{"compound": "gaseous CCl2Br", "system": "name: bromodichloromethyl radical", "method": "binary-encounter-Bethe (BEB) theory on Hartree-Fock orbitals with an ωB97M-V threshold", "remark": "not checked against measurements", "Maxwellian electron-impact ionization rate coefficient at Te = 2 eV [m³/s]": 3.1e-16, "Maxwellian electron-impact ionization rate coefficient at Te = 3 eV [m³/s]": 2.4e-15, "Maxwellian electron-impact ionization rate coefficient at Te = 5 eV [m³/s]": 1.5e-14, "Maxwellian electron-impact ionization rate coefficient at Te = 10 eV [m³/s]": 8.1e-14}
{"compound": "amorphous In-Zn oxide (In:Zn = 1:3)", "system": "O atom (bonded to 2 In and 2 Zn; to 2 In and 1 Zn without the defect; 2.93 Å from the defect) at interstitial H (charge -1; as H on metal; nearest metals Zn at 1.7 Å, In at 1.9 Å, Zn at 2.6 Å, Zn at 2.8 Å and Zn at 3.2 Å)", "method": "r2SCAN meta-GGA", "remark": "not checked against measurements; a learned potential made the glass; usually not the lowest form at this charge; without the cell's charged background, about 0.2 eV higher per unit of positive charge; with the core hole its sign may differ", "O 1s BE shift (initial state only) vs. mean O BE of the defect-free film [eV]": -0.34, "initial-state contribution to the O 1s binding energy shift, referenced to the same atom with no defect present [eV]": -0.11}